1. (0 0 1) Bi2Nb10O7 surface in I4/mmm, #139: r2SCAN surface energy σ 0.6 J m-2
2. Sr5Al2Sb6 in Pbam, #55: r²SCAN+rVV10 ΔE_f -1.0 eV/atom
3. Mn4SbTe4 in I-4, #82: r2SCAN crystal density 4.98 g/cc, energy relative to competing phases 259 meV per atom, cohesive energy 3.01 eV/atom, DOS at E_F 0.30 per eV per atom
4. GaGeSiP in R3m, temperature: 300, grain: 20: Boltzmann equation in r²SCAN direction-averaged lattice contribution to the thermal conductivity at 300 K from Boltzmann transport theory at the r2SCAN level 78.40 W/m-K, minimum principal component of κ_ph(300 K) from the BTE at the r²SCAN level 77.43 W/m-K, highest-to-lowest directional ratio of lattice thermal conductivity κ_l at 300 K obtained by solving the BTE with r2SCAN force constants 1.04, r2SCAN BTE mode-averaged phonon linewidth normalized by frequency at 300 K 0.39 %, r2SCAN BTE coherent share of κ_lat at 300 K 0.19 %, average lattice thermal conductivity at 300 K for a grain size of 20 nm (r2SCAN) 7.7 W/m-K